Simulation summary

PBEsol run on rhodium silicide (RhSi) in No. 62, atomic site-swapping disorder, long-range order parameter 0.90, where 1 is ordered and 0 random (remark: a cell changed shape, which a film might not allow) finished: closest Rh···Rh contact = 2.49 Å, minimum Rh–Si nearest-neighbor distance = 2.22 Å, closest Si···Si contact = 2.37 Å
PBEsol run on Rh20Al80 in amorphous form, melt-quenched (remark: a learned potential made the glass) finished: smallest distance between two rhodium atoms = 2.81 Å, shortest Rh–Al nearest-neighbor distance = 2.37 Å, smallest distance between two aluminum atoms = 2.51 Å